Computed values

Formula	Symmetry	System	Functional	Remark	Result
the reaction MoO2F2* → MoO2F* + F* on Mo(110) precovered with 23.2 B per nm²	-	1.12 nm² cell	harmonic transition-state theory on r2SCAN+rVV10//rev-vdW-DF2	the same calculation in rev-vdW-DF2 missed its lab check on clean surfaces' barriers; the barrier may be far too high, as the path may not begin at the reactant's lowest pose; the barrier may be far too high, as the top wasn't joined to the reactant; no saddle, as the path falls straight to the products; may be too fast, as any rise to the separated fragments isn't counted	log10 of the forward rate constant in s⁻¹ at 200 °C 8.7; log10 of the forward rate constant in s⁻¹ at 300 °C 9.4; log10 of the reaction probability per gas-surface collision at 300 °C 0.0
amorphous In-Zn-O with In:Zn = 1:5	-	Zn atom (bonded to 3 O; to 4 O without the defect; 1.90 Å from the defect) at an O vacancy (charge 0; the missing O was bonded to 1 In and 3 Zn; nearest metals Zn at 1.7 Å, Zn at 1.9 Å, Zn at 2.0 Å, In at 2.6 Å and Zn at 3.1 Å)	LAK on r2SCAN geometries	such values missed their lab check; a learned potential made the glass; it may ionize in a larger cell	nuclear quadrupole coupling constant C_Q of ⁶⁷Zn -25.0 MHz
cubic CoSi (cobalt monosilicide)	P2_13	bound Br–vacancy pair, with the vacancy on the Co site,, Br next to 7 Si and 6 Co	PBEsol on rescaled r2SCAN geometries	not checked against measurements; the small cell strains the interstitial, raising its energy	binding energy Eb between the vacancy and the Br interstitial (zero-point vibrations omitted, positive if binding is favourable) 4.31 eV; Br–vacancy binding energy (relative to interstitial Br, positive for attraction, with r2SCAN ZPE correction) 4.32 eV
gas-phase abstraction MoH2(EtCp)2 + H → MoH2(cyclo[C(CH2CH2)CHCHCHCH])(EtCp) + H2	-	-	ωB97X-D3(BJ)	-	Mo Hirshfeld charge (first product) 0.35 e; length of the new H-H bond in the second product 0.76 Å; order of the new H–H bond in the second reaction product from Mayer analysis 1.00
post-reactive complex for NbCl5 + Ga(CH3)3 → Nb(CH3)Cl4 + Ga(CH3)2Cl (ligand exchange, gas phase)	-	singlet	ωB97X-D3(BJ)	-	Nb-Cl internuclear distance for the bond broken in going from reactants to products 2.59 Å; Nb-Cl Mayer bond order (bond broken by the reaction) 0.62; Ga-C internuclear distance for the bond broken in going from reactants to products 3.74 Å; Ga-C Mayer bond order (bond broken by the reaction) 0.00; separation of the niobium and carbon atoms between which the reaction forms a bond 2.15 Å; bond order (Mayer) of the Nb–C bond formed on going from reactants to products 1.12
Hf0.5Zr0.5O2:Al,P (3.12 and 3.12 cat%, respectively) in the monoclinic P21/c phase	-	stress-free, one quasi-random Hf15Zr15AlPO64 cell	DFT (r2SCAN)	not checked against measurements	direction-averaged optical permittivity 4.58
a 5-atom Mg cluster on bare β-Si3N4(0001)	-	lowest form found, unreacted with the surface	DFT-PBEsol	the same calculation in r2SCAN+rVV10 missed its lab check; the intact adatom is only metastable; the surface is metastable, as it has a lower form; the flat form isn't level	Eb/n relative to isolated adatoms (positive = attractive) -0.11 eV
Sc/Cl co-doped ZrO2 (antipolar o-phase, Pbca, 6.25% Sc on cation sites, 3.12% Cl on anion sites)	-	stress-free, one quasi-random Zr30Sc2O62Cl2 cell	DFT-PBEsol	not checked against measurements	calculated band-gap energy (counting any defect levels) 3.68 eV
zincblende zinc sulfide	F-43m	Au substitutional on Zn, in its lowest form at each charge	hybrid DFT (HSE06)	not checked against measurements	V_rel (q = -1, EF = VBM) 5.5 Å^3; relaxation volume in charge state -1 with the Fermi level at the conduction band minimum -4.6 Å^3; dE_f/dε_∥ ((001) biaxial strain, tension positive, charge state -1, EF = E_VBM) -21 meV/%; formation energy change per unit tensile strain under [110] uniaxial stress, q = -1, EF at the valence band maximum -11 meV/%
the gas-phase dissociation SbCl3(NMe3) → SbCl3 + NMe3	-	-	PBE0-D3(BJ)//ωB97X-D3(BJ)	not checked against measurements	dissociation energy at 0 K 0.65 eV
gaseous GeCl2(CO)	-	name: carbonyldichlorogermanium	binary-encounter-Bethe (BEB) theory on G0W0 levels//ωB97X-D3(BJ)	this method missed its lab check	peak electron-impact TICS 13.4 Å²
anatase TiO2 with 1 Dy for Ti and 1 F for O in 16 formula units	-	lowest arrangement found, stress-free, space group Pm, the ideal anatase cell's axes a ≤ b	DFT-PBEsol	not checked against measurements; functionals give different space groups	lattice parameter along the a axis 3.774 Å; b lattice parameter 3.798 Å; lattice parameter c 9.784 Å; V per formula unit 35.06 Å^3; maximum deviation of the cell angles from 90° 0.1 deg
cyclo[CCH(O)CH2CH2CHCHCH2CH2]* + * → cyclo[CCH(O)CH2CH2CCHCH2CH2]* + H* over Ir(100)	-	-	RPBE//rev-vdW-DF2	-	transition-state energy relative to the adsorbed reactant 0.13 eV
initially bare α-MoO3(010), after replacing 3.1 O per nm² by 2 F each	-	reaction O(surface) + 2 HF(g) → 2 F(surface) + H2O(g), 1.29 nm² cell	rev-vdW-DF2//r2SCAN+rVV10	not checked against measurements; the slab may be too thin	integral reaction energy at this coverage, averaged from zero coverage -0.35 eV; ΔEr averaged over the coverage interval starting at 1.5 nm⁻² and ending at this coverage -0.50 eV
c-silicon	-	In on a lattice site adjacent to Fe in an interstitial position, in its lowest form at each charge	DD-r2SCAN	-	P_min (q = 0), lowest principal value of the elastic dipole tensor Pij (P > 0 for expansion) 7.6 eV; median of the three elastic dipole tensor eigenvalues for the defect with charge 0 (positive when the crystal tends to expand) 10.2 eV; largest eigenvalue of the defect force-dipole tensor at charge 0 (positive when the defect expands the lattice) 10.7 eV
Ge–O bond cleavage in Ge(OH)3-OSiH3 (a cluster model of SiGe oxide) by H3PO4 in aqueous solution	-	2 further explicit waters, etchant at 1 mol/L, an alternative to the lowest path found, associative path	r2SCAN-D4/SMD//B3LYP-D4	this method missed its lab check	Gibbs energy of activation at 25 °C taken as the largest increase from the reactants or any preceding minimum 33.5 kJ/mol
amorphous Ga-Zn-O with Ga:Zn = 1:2	-	Zn atom (bonded to 4 O; 3.32 Å from the defect) at an O vacancy holding one H (charge -1; as H on metal; the missing O was bonded to 3 Ga; nearest metals Ga at 1.5 Å, Ga at 1.9 Å, Ga at 2.0 Å, Zn at 2.5 Å and Zn at 3.4 Å)	LAK on r2SCAN geometries	such values missed their lab check; a learned potential made the glass; it may ionize in a larger cell; metals trap two of the electrons, and in HSE06 such forms are almost never as stable as charge +1	nuclear quadrupole coupling constant C_Q of ⁶⁷Zn 17.8 MHz
monoclinic HfO2	P21/c	As on Hf's site, charge +1, no free-carrier scattering, 1e20 defects/cm³	r2SCAN + T-matrix and Boltzmann transport	this method missed its lab check on dopants that give free carriers; the defect's scattering is probably a little low; the host's anharmonic force constants fit less well than usual	mean phonon scattering rate at 1.5 THz due solely to defect-induced IFC changes 2.0 ns⁻¹; mean phonon scattering rate at 2 THz due solely to defect-induced IFC changes 9.6 ns⁻¹; mean phonon scattering rate at 3 THz due solely to defect-induced IFC changes 63 ns⁻¹; mean phonon scattering rate at 4 THz due solely to defect-induced IFC changes 65 ns⁻¹; mean phonon scattering rate at 6 THz due solely to defect-induced IFC changes 78 ns⁻¹; mean phonon scattering rate at 8 THz due solely to defect-induced IFC changes 120 ns⁻¹
Ir interstitial in a-Nb2O5	-	charge +2, Fermi level at mid-gap, mean over cells' lowest sites	DD-PBE0 on r2SCAN geometries	not checked against measurements; a learned potential made the glass; charge or spin leaves the guest in some cells; the glass settled further in some cells	solution energy referenced to the isolated Ir atom -5.19 eV
Ga on Al's site near the interface of amorphous Al2O3 on amorphous InGa3Zn2O8	-	5.1 Å into the amorphous Al2O3 from interface 1, at a site bonded to 6 O	HISS	one site in one model; the same calculation in HSE06 missed its lab check	+1/0 trap level above the valence band edge of amorphous InGa3Zn2O8 1.49 eV
bare Rh(111)	-	F atom (bonded to Ta, and to Rh of the surface; one of 2 alike) of intact adsorbed TaF5, coverage 1.01 per nm²	RPBE ΔSCF on r2SCAN+rVV10 geometries	not checked against measurements	ΔEB(F 1s) + Φ(adsorbate-free surface), relative to the average over 5 F bonded to Ta in gaseous TaF5 -3.90 eV
reaction Al(C2H5)(acac)* → Al(acac)* + C2H5* on Al/Cu-terminated η2-CuAl(001) (axes b < c < a)	-	acac: acetylacetonate	harmonic transition-state theory on r2SCAN+rVV10//rev-vdW-DF2	the same calculation in rev-vdW-DF2 missed its lab check on barriers; the barrier may be too low, as DFT didn't follow the whole path; a much lower path may exist	log10 of the forward rate constant in s⁻¹ at 200 °C -4.7; log10 of the forward rate constant in s⁻¹ at 300 °C -1.4; log10 of the forward rate constant in s⁻¹ at 400 °C 0.9; log10 of the reverse rate constant in s⁻¹ at 300 °C, per site at unit coverages 4.5
low-density amorphous InGaZnO4 (5.24 g/cm³) with an O vacancy	-	mean over sites	HISS	a learned potential made the glass; not checked against measurements	charge-state transition level (2+/0) under the CBM 0.47 eV
amorphous Ga-Zn-O with Ga:Zn = 5:1	-	O atom (bonded to 3 Ga; 3.75 Å from the defect) at interstitial H (charge +1; as a hydroxyl; nearest metals Ga at 2.3 Å, Ga at 2.3 Å, Ga at 2.5 Å, Ga at 3.3 Å and Ga at 3.3 Å)	HSE06 on r2SCAN geometries	such values missed their lab check; a learned potential made the glass	¹⁷O quadrupole coupling constant (C_Q) 4.80 MHz